crystal; symmetry; system; theory; remark; result; experiment
NbWTe4; P-6m2, #187; -; vdW-DF-cx; -; formation energy -0.24 eV per atom; -
BeFeCo2; P4/mmm, #123; -; PET-OMat-S (machine-learned potential); -; formation energy -0.14 eV per atom; -
zirconium germanate (ZrGeO4); P21/c, #14; -; MACE-MPA-0+D3(BJ) (machine-learned potential); -; bulk modulus 191 GPa; ZrGeO4 (I41/a): bulk modulus = 238 GPa
orthorhombic lanthanum lutetium oxide; -; +3% uniaxial deformation along [010], cell otherwise fixed; SevenNet-l3i5 (machine-learned potential); -; "energy relative to the unstrained cell 7.674 meV/atom; uniaxial stress, positive in tension 5.312 GPa"; -
Ag2CuAl9; P4/mmm, #123; -; PET-OMat-S (machine-learned potential); -; formation energy 0.02 eV per atom; -
PbGe7; P3m1, #156; -; DFT-PBE; -; volume 26.1 Å³ per atom; -
MnFeNi2; Imm2, #44; -; MACE-MPA-0 (machine-learned potential); -; volume 11.6 Å³ per atom; -
quaternary Heusler CrFeCoGa; F-43m; -; DFT-PBEsol; -; formation energy 0.10 eV per atom; -
ordered PbSe0.5Te0.5; -; sheet; DFT (LDA); -; ionization potential 4.69 eV; -
HfZn; Pm-3m, #221; -; DFT-PBEsol; -; bulk modulus 128 GPa; -
W2NbReS8; P3m1; -; DFT-PBEsol; -; net magnetic moment 0.03 μB per atom; -
GaFeO3; R32, #155; under biaxial strain of -1.2% in the (11-20) plane; DFT-PBE; not the ground state; volume 10.2 Å³ per atom; -
Ti3Ru2Al3; Pmm2; -; DFT-PBE; -; "density of states within about 0.2 eV of the Fermi level 0.811 states/eV per atom; spin polarisation near the Fermi level -2.93 %; largest spin moment on one atom 0.243 μB"; -
CuH4GaO4; P2/m, #10; -; PBE+D3; doubtful; density of states within about 0.2 eV of the Fermi level 0.155 states/eV per atom; -
ordered Mg0.8Cd0.2O; Immm, #71; at 8 GPa; DFT-PBEsol; -; "lattice constant a 2.992 Å; lattice constant b 4.292 Å; lattice constant c 15.16 Å; density 4.942 g/cm³; mean distance to the nearest neighbour 2.071 Å; shortest distance from Mg to its first shell of neighbours 2.028 Å"; -
SnGeSi2O8; Pmmm; -; SCAN; -; calculated band gap 3.09 eV; -
AuCuAs; P4/nmm, #129; -; PET-OMat-S (machine-learned potential); -; elastic constant C44 6.04 GPa; -
SrPtAs; P63/mmc, #194; -3.6% uniaxial deformation along [1-100], cell otherwise fixed; PET-OMat-S (machine-learned potential); -; lowest optical phonon at the zone centre (negative if imaginary) 28.54 cm⁻¹; -
rock-salt lead selenide; Fm-3m, #225; uniaxial strain ∥ [110]: +3%; DFT (LDA); -; lowest optical phonon at the zone centre (negative if imaginary) 30.13 cm⁻¹; -
Hf2As2S; P-3m1; -; PET-OMAD-S+D3(BJ) (machine-learned potential); doubtful: it relaxed to a cell whose proportions differ from the given one's by over 8%; volume 19.3 Å³ per atom; -
tantalum nitride (TaN); P63/mmc, #194; -; DFT-PBE; -; "density 14.79 g/cm³; mean distance to the nearest neighbour 2.230 Å; lattice constant a 2.936 Å; lattice constant c 11.73 Å; mean distance from the Ta site to its 6 nearest neighbours 2.241 Å"; TaN (hexagonal): density = 13.7 g/cm³ (298 K)
ordered Ge0.5Si0.5O2; Cmmm, #65; ε_biax = +1.5% in the (001) plane, all other strains zero; rigid-ion Morse (force field); without LO-TO splitting; highest zone-center phonon frequency 967 cm⁻¹; -
Pb6SSe2Te3; C2/m, #12; -; PET-OMat-S (machine-learned potential); -; formation energy -0.48 eV per atom; -
bismuth antimonate (BiSbO4); Cmmm, #65; -; DFT-PBEsol; doubtful; mean electron effective mass 0.37 electron masses; -